DFT results

formula & space group & functional & remark & Debye characteristic temperature from elastic data [K] & experiment \\
\hline
Sn₂GeSi₇ & Imm2, #44 & PET-MAD-S 1.6 (machine-learned potential) & - & 397.1 & - \\
HgMgSeTe & P4/mmm, #123 & LDA & - & 230.8 & - \\
AlMoN₂ & P3̄m1, #164 & revPBE & - & 848.4 & - \\
nickelous oxide (NiO) & Fm3̄m, #225 & GGA-PBEsol & not the ground state & 444.7 & Debye temperature = 578 K (NaCl type, from elastic constants) \\
Fe₃Sb & Pm3̄m, #221 & GGA-PBEsol & - & 317.4 & - \\
Mg₄SeTe₃ & Pmm2, #25 & GGA-PBEsol & - & 194.9 & - \\
Ga₂PAs & Pmn2₁, #31 & PET-OMat-S (machine-learned potential) & - & 361.1 & - \\
m-zirconium(IV) oxide & - & r²SCAN & - & 581.9 & - \\